As substituting for Si at the Σ13 (510)[001] symmetric tilt grain boundary in diamond-cubic Si, substituting on the most open Si site, charge 0, one solute atom per 1.51 nm² by DFT (r2SCAN) (remark: not checked against measurements; a carrier is delocalized, so it depends on the cell's size) → segregation energy from substitutional solution in bulk silicon (negative when the solute is bound) -0.02 eV
monoclinic P21/c phase of Hf0.5Zr0.5O2 with 3.12% uncompensated vacancies on the O sublattice, film constrained in plane to the (111) net of the polar phase, biaxially strained by 0%, own lowest-energy orientation, alloy modeled by one Hf16Zr16O62 SQS by HSE06 on r²SCAN+rVV10 geometries (remark: not checked against measurements; the monoclinic phase is strongly distorted) → theoretical E_g (counting any defect levels) 1.8 eV
the aqueous equilibrium [NbO(OH)3(H2O)2] + NH3 ⇌ [NbO(NH3)(OH)3(H2O)] + H2O by ωB97M-V/SMD//B3LYP-D4 with no outer waters (remark: not checked against measurements, and ωB97M-V/SMD's mean absolute error on binding constants is 8.1 log units) → log K_eq at 25 °C 3.5, ΔG°_rxn(25 °C) -20.1 kJ mol⁻¹
F at an interstitial site in amorphous In-Ga-Zn oxide (In:Ga:Zn = 3:1:1 at. ratio), fluoride site at q = -1, F–In bond lengths 2.20, 2.32 and 2.52 Å, E_F at the CBM, referenced to ½F2 by hybrid DFT (HSE06) (remark: a learned potential made the glass; not checked against measurements; one site in one model) → formation energy in charge state -1 -2.72 eV
Hf(OMe)4 adsorbed on Mo(110), with half a layer of O in threefold hollows (2×1), 0.89 intact molecules per nm² by vdW-DF2 (remark: not checked against measurements; counts from the monomer, though the vapour can be largely dimers) → binding energy to the surface (negative if bound) -2.01 eV
SiO2(101) (α-cristobalite) with a surface hydroxyl density of 4.9 nm⁻² in the form of single silanols, etch step (*O)SiF3 + HF(g) + HF(g) → *OH + HF(g) + SiF4(g) (HF breaking the last Si-O back bond, with a second HF as the proton's relay; once the site has reacted with 2 HF), 1.63 nm^2 surface supercell by r²SCAN+rVV10 → d_O-H (new bond, product) 0.96 Å
gas-phase reaction SnCl4 + H2O → SnCl3(OH) + HCl by transition-state theory on ωB97M(2)//PBE0-D3(BJ) (remark: not checked against measurements; the barrier from the reactants' complex may be much higher) → log10 of the rate per molecule in s⁻¹ at a co-reactant partial pressure of 100 Pa and 200 °C -3.9, log10 of the rate per molecule in s⁻¹ at a co-reactant partial pressure of 100 Pa and 300 °C -2.6, log10 of the rate per molecule in s⁻¹ at a co-reactant partial pressure of 100 Pa and 400 °C -1.7
the reaction CH3NHCH2* → CH3NHCH* + H* on Al/Co-terminated CoAl(110) by optB88-vdW//rev-vdW-DF2 (remark: the same calculation in rev-vdW-DF2 missed its lab check) → forward activation barrier from the adsorbed reactant 0.27 eV
gaseous MoO2I2, partial pressure 10 Pa in 100 Pa of N2 by r²SCAN-D4//PBE0-D3(BJ) (remark: not checked against measurements) → log10 of the fraction of formula units in monomeric form at equilibrium at 100 °C 0.0, log10 of the fraction of formula units in monomeric form at equilibrium at 200 °C 0.0, log10 of the fraction of formula units in monomeric form at equilibrium at 300 °C 0.0, log10 of the fraction of formula units in monomeric form at equilibrium at 400 °C 0.0
Ru(CO) adsorbed on the Ru(0001) surface precovered with 9.8 × 10^14 CO/cm², cell cross-section 1.02 nm^2 by RPBE//rev-vdW-DF2 (remark: the same calculation in rev-vdW-DF2 missed its lab check on clean surfaces; an adsorbed state may be short-lived) → formation energy taking Ru(s), CH4(g), H2O(g) and H2(g) as the reference states 4.07 eV, ΔΔE_ads vs. clean surface (positive = weaker binding) 1.55 eV
C2H5 on the Si-terminated (10-12) surface of TaSi2 by rev-vdW-DF2 → d(C_ads–Si_surf), shortest 1.93 Å, d(C_ads–Ta_surf), shortest 2.70 Å, d(H_ads–Ta_surf), shortest 2.13 Å, longest C–H bond in the adsorbed species 1.14 Å, d(C–C) in the adsorbate 1.53 Å
layered hexagonal (held flat) Al0.83Sc0.17N with Gd on 8.33% of the cation sites, stress-free, one quasi-random Al36Sc8Gd4N48 cell by HSE06 on r²SCAN+rVV10 geometries (remark: not checked against measurements) → energy above the wurtzite phase 167.1 meV per formula unit
cubic diamond (C), Se_C by hybrid DFT (HSE06) (remark: the host's gap may be too narrow) → (2+/+) CTL above the VBM 2.88 eV, (2+/+) CTL below the CBM 2.41 eV, (+/0) CTL above the VBM 3.86 eV, donor ionization energy (+/0) 1.43 eV, acceptor ionization energy (0/−) 5.14 eV, (0/−) CTL below the CBM 0.16 eV
ZrO2:Ba (Pca2₁, 3.12% cation-site substitution, 1.56% of O sites vacant for charge balance), (111)-oriented film, ε = +3% (biaxial), one Zr31BaO63 special quasirandom structure, monodomain, x1 along the long cell axis, x3 along P referenced to fluorite by DFT (LDA) (remark: not checked against measurements) → C44 70 GPa, C55 50 GPa, C66 82 GPa
perovskite KNbO3, (001) film at +2% biaxial strain, space group Amm2, pseudocubic axes a ≤ b by DFT-PBEsol (remark: the same calculation in PBEsol on the r2SCAN+rVV10 structure missed its lab check) → ε_∞ along a 4.98, ε_∞ along b 4.98, optical permittivity ε_∞ along c 5.74
a-Si3N4 with 4.3 NH2/nm² and 4.3 NH/nm², etch step (*N)3SiF + H2O(g) → (*N)2SiF(OH) + *NH (H2O breaking the Si-N back bond), at the Si atom initially bonded to one F (1.61 Å) and three N (1.74, 1.74, 1.75 Å), 1.74 Å bond cleaved, 1.16 nm² surface cell by r²SCAN+rVV10 (remark: its edge-sharing tetrahedra may be unusually reactive; one patch of a glass that a learned potential made; one site of one small amorphous model; the surface is metastable, as it has a lower form) → change in zero-point energy from the separated reactants to the product 0.11 eV
two-atom system of uncharged Cr and Bi in free space, lowest-energy electronic solution found, vs. two non-interacting atoms by scalar-relativistic LDA (remark: not checked against measurements) → energy relative to the separated atoms at R = 0.7 Å 793.2 eV, energy relative to the separated atoms at R = 0.8 Å 475.2 eV, energy relative to the separated atoms at R = 0.9 Å 299.3 eV, energy relative to the separated atoms at R = 1 Å 195.3 eV
Al (Fm-3m), Ru-O pair (Ru on Al's site and interstitial O), 108-site supercell by RPBE on rescaled r²SCAN geometries (remark: not checked against measurements; takes r2SCAN's k-mesh correction, which is too large for this functional; may not be converged with the k-mesh) → maximum binding energy among the configurations examined (attraction positive) 0.069 eV
Li4Ba3Sn8 (C2/m, #12), r2SCAN-relaxed structure, b < c < a by PBEsol + Boltzmann transport with a constant relaxation time (remark: the same calculation in r2SCAN missed its lab check on Hall coefficients for a constant mean free path; a component's sign depends on the scattering that is assumed; so anisotropic that a polycrystal's value can lie far from the mean) → low-field ordinary Hall constant at 295 K, averaged over field directions (positive if hole-like) -10.3 ×10⁻¹⁰ m³/C
GaN in the flat-layer P6_3/mmc-type hexagonal structure (planarity imposed), with Ca on 8.33% and Si on 8.33% of cation sites, zero pressure, one Ga40Ca4Si4N48 SQS by r²SCAN+rVV10 (remark: not checked against measurements) → unit-cell parameter a 3.361 Å, unit-cell dimension along the c axis 4.574 Å
HfSiO4 (I41/amd), vacancy of O, net spin 0 μB at charge 0 and 1 μB at charge -1 by HISS (remark: one charge is never the lowest (negative U); such values missed their lab check) → relaxation energy in charge state 0, from the equilibrium geometry of charge state -1 1.78 eV, S_HR in charge state 0, from the geometry of charge state -1 72, effective phonon energy ħΩ in charge state 0, along the 0/-1 configuration coordinate 22 meV, relaxation energy in charge state -1, from the equilibrium geometry of charge state 0 0.98 eV, S_HR in charge state -1, from the geometry of charge state 0 40, effective phonon energy ħΩ in charge state -1, along the 0/-1 configuration coordinate 18 meV
gas-phase negative ion formation via e⁻ + CH3Cl → CH2Cl + H⁻ by r²SCAN-D4//ωB97X-D3(BJ) (remark: not checked against measurements) → minimum energy thermochemically required for the reaction at 0 K 3.29 eV
monoclinic ZrO2 (P21/c, #14), V_O, charge +1, spin 1/2, on the O site with 3 Zr at a mean 2.09 Å, about C1 symmetry, nucleus: Zr with 6 O at 2.04 to 2.26 Å, 3.47 Å from the atom with the most spin by PBEsol on HSE06 geometries (remark: hardly checked against measurements for such a metal; the orbital term is left out, and may be large; the isotropic part lacks core polarization) → b(⁹¹Zr) (axial hf coupling, A∥ = a + 2b) -10.5 MHz
Ca2Pd3Ge (R-3m, #166), r2SCAN-optimized geometry by LAK + Boltzmann transport with a constant mean free path (remark: not checked against measurements) → orbital MR (B ⊥ I, Bλ = 100 T nm, three-axis average) 2.8 %, orbital MR (B ⊥ I, Bλ = 1000 T nm, three-axis average) 62 %, longitudinal orbital magnetoresistance Δρ/ρ at Bℓ = 100 T nm, averaged over three axes 1.4 %, longitudinal orbital magnetoresistance Δρ/ρ at Bℓ = 1000 T nm, averaged over three axes 27 %